As measured, NbS2 (phase not stated) has a formation enthalpy of -356 kJ/mol (298.15 K). Within DFT (r2SCAN), 2H-NbS2 is found to have a formation enthalpy of -1.21 eV atom⁻¹. C2 Lu5 Na1 O4 (Cmmm) was studied in DFT (r2SCAN), where its formation enthalpy equals -2.38 eV atom⁻¹. Pt1 Te1 U1 (Imm2) was studied in DFT (PBE), where its formation enthalpy equals -0.44 eV atom⁻¹. Within DFT (r2SCAN), Cl9 Cr1 Mo2 (P1) is found to have a formation enthalpy of -1.26 eV atom⁻¹.